At the DFT-LDA level, MnTiTe4 (P-3m1) shows a c12 of 21.30 GPa, a c13 of 25.52 GPa, a c33 of 50.30 GPa, a c44 of 19.12 GPa and a Poisson's ratio (Voigt–Reuss–Hill average) of 0.261. At the DFT (PBEsol) level, Tb2B (R-3m) shows a c12 of 33.41 GPa, a c13 of 21.73 GPa, a c33 of 47.63 GPa, a c44 of 17.84 GPa, a largest atomic spin magnetic moment of 6.027 Bohr magnetons and a Poisson's ratio (Voigt–Reuss–Hill average) of 0.335. According to DFT (PBEsol), ZnMnNiY (R3m) has a c12 of 74.98 GPa, a c13 of 47.39 GPa, a c33 of 109.8 GPa, a c44 of 28.30 GPa, a largest atomic spin magnetic moment of 3.036 Bohr magnetons and a Poisson's ratio (Voigt–Reuss–Hill average) of 0.311. At the GAM level, ScPdCoIn (F-43m) shows a c12 of 75.31 GPa, a c44 of 82.78 GPa, a largest atomic spin magnetic moment of 1.306 Bohr magnetons, a Poisson's ratio (Voigt–Reuss–Hill average) of 0.249, a vL (polycrystal) of 4.829 km s⁻¹ and a polycrystalline transverse sound velocity of 2.793 km s⁻¹. At the DFT (PBEsol) level, FeLuNO (P4/mmm) shows a c12 of 106.4 GPa, a c13 of 91.83 GPa, a c33 of 461.7 GPa, a c44 of 96.99 GPa, a largest atomic spin magnetic moment of 3.307 Bohr magnetons and a Poisson's ratio (Voigt–Reuss–Hill average) of 0.247. According to DFT (PBEsol), Co2FeLa (R-3m) has a c12 of 67.63 GPa, a c13 of 54.53 GPa, a c33 of 156.4 GPa, a c44 of 17.69 GPa, a largest atomic spin magnetic moment of 1.744 Bohr magnetons and a Poisson's ratio (Voigt–Reuss–Hill average) of 0.324. Experimentally, Ni3Co (Fm-3m) has an ordered moment of 1.9 μB (for Co, neutron diffraction). At the DFT (PBEsol) level, Ni3Co (I4/mmm) shows a c12 of 189.1 GPa, a c13 of 185.1 GPa, a c33 of 331.2 GPa, a c44 of 163.3 GPa, a largest atomic spin magnetic moment of 1.734 Bohr magnetons and a Poisson's ratio (Voigt–Reuss–Hill average) of 0.284. According to DFT (PBEsol), CoTiCrSi (F-43m) has a c12 of 166.1 GPa, a c44 of 104.3 GPa, a largest atomic spin magnetic moment of 0.756 Bohr magnetons, a Poisson's ratio (Voigt–Reuss–Hill average) of 0.313, a vL (polycrystal) of 7.224 km s⁻¹ and a polycrystalline transverse sound velocity of 3.771 km s⁻¹.